Calculated properties

Zr substituting for Nb in TaNb2W4Mo [Pmmm] (1 in 8) was studied in hybrid DFT (HSE06), where its substitution energy equals 0.9 eV. Tungsten on the tin site in SnPd2 [Pnma, no. 62] (substitution level 1/8) was studied in DFT-PBEsol, where its substitution energy equals 2.9 eV. Pb substituting for Ga in In5Ga3As8 [R3] (1 in 6) was studied in SevenNet-l3i5 (machine-learned potential), where its substitution energy equals 0.5 eV. Within TM, gold on the zinc site in Zn2Cu2Mg3P4 [P-3m1, no. 164] (substitution level 1/8) (remark: doubtful: it includes the strain energy of another functional's geometry) is found to have a substitution energy of 0.4 eV. Indium on the tantalum site in TaZrSr2O6 [P-1, no. 2] (substitution level 1/4) was studied in DFT (LDA) (remark: doubtful: it includes the strain energy of another functional's geometry), where its substitution energy equals 2.5 eV. Within PET-MAD-S 1.6 (machine-learned potential), selenium on the tellurium site (site 1 of 4) in Ga5CuTe8 [C2, no. 5] (substitution level 1/24) is found to have a substitution energy of -0.3 eV. Phosphorus on the tellurium site (site 1 of 3) in Hg6SSe2Te3 [P1, no. 1] (substitution level 1/9) was studied in MS-B86bl (remark: doubtful: it includes the strain energy of another functional's geometry), where its substitution energy equals 1.1 eV. Within PET-OMAD-S (machine-learned potential), Sn substituting for Mg in Mg2Sc2Ir4B [I4/mmm] (1 in 8) is found to have a substitution energy of 0.5 eV. Bismuth on the germanium site in chalcopyrite-type ZnGeP2 (substitution level 1/16) was studied in r²SCAN+SOC (remark: doubtful), where its substitution energy equals 2.3 eV. Within DFT (r2SCAN), Zn substituting for Sn in NbNiSn [P63/mmc] (1 in 12) is found to have a substitution energy of 0.0 eV. Within optB86b-vdW, zinc on the magnesium site in CuAg5Mg2 [Pbam, no. 55] (substitution level 1/8) (remark: doubtful: it includes the strain energy of another functional's geometry) is found to have a substitution energy of 0.5 eV. Within DFT-PBEsol, barium on the francium site in AgFr2AsBr6 [Fm-3m, no. 225] (substitution level 1/8) (remark: doubtful) is found to have a substitution energy of -1.7 eV. Gold on the zinc site in Zn2IrMg2 [C2/c, no. 15] (substitution level 1/12) was studied in r²SCAN+rVV10, where its substitution energy equals -0.3 eV. Substitutional cadmium (14-fold site) in W [Pm-3n, no. 223] (substitution level 1/32) was studied in DFT-PBEsol, where its substitution energy equals 2.6 eV. Within rVV10, chlorine on the sulfur site (next to 1 Ti) in Sn3Ti2S6Se4 [P-1, no. 2] (substitution level 1/12) is found to have a substitution energy of -1.2 eV. Within hybrid DFT (HSE06), arsenic on the sulfur site (site 3 of 5) in Cd3Mg3S5Te [Cm, no. 8] (substitution level 1/15) (remark: doubtful: it includes the strain energy of another functional's geometry) is found to have a substitution energy of 2.6 eV. Within SOGGA, zinc on the platinum site in PtLa4 [I4/m, no. 87] (substitution level 1/5) is found to have a substitution energy of 1.4 eV. Platinum on the gold site in AuPdLa2Mg4 [Amm2, no. 38] (substitution level 1/4) was studied in AM05 (remark: doubtful: it includes the strain energy of another functional's geometry), where its substitution energy equals -0.7 eV. Within DFT-PBEsol, arsenic on the selenium site in ordered Mg0.5Cd0.25Hg0.25Se [I-42m, no. 121] (substitution level 1/16) is found to have a substitution energy of 2.2 eV. Nickel on the iridium site in GaIr3La2 [R-3m, no. 166] (substitution level 1/12) was studied in DFT (r2SCAN), where its substitution energy equals 0.7 eV. Within DFT (LDA), Sc substituting for Cr (12-fold site) in Cr23C6 [Fm-3m] (1 in 23) is found to have a substitution energy of 0.2 eV. Titanium on the scandium site (10-fold site) in FeSc3Si3 [C2/m, no. 12] (substitution level 1/18) was studied in r²SCAN+SOC (remark: doubtful: it includes the strain energy of another functional's geometry), where its substitution energy equals 0.4 eV. Tin on the gallium site (next to 4 Sb) in Al2Ga4AsSb5 [P1, no. 1] (substitution level 1/12) was studied in DFT (r2SCAN) (remark: doubtful), where its substitution energy equals 1.2 eV. Sb substituting for Sn in La3RhAl3Sn2 [P31m] (1 in 6) was studied in SOGGA (remark: doubtful: it includes the strain energy of another functional's geometry), where its substitution energy equals -0.3 eV.